{"formula": "PbCdTe2(10-10)", "sg": "R-3m, #166", "case": "5.2 Å film", "xc": "PBE", "mean NN distance [Å]": 2.906, "extent of the slab's atomic coordinates along the surface normal [Å]": 4.683, "closest atom–atom distance [Å]": 2.789}
{"formula": "Al2GaP2As(010)", "sg": "Imm2, #44", "case": "11.7 Å film", "xc": "PBEsol", "mean NN distance [Å]": 2.363, "extent of the slab's atomic coordinates along the surface normal [Å]": 10.21, "closest atom–atom distance [Å]": 2.331}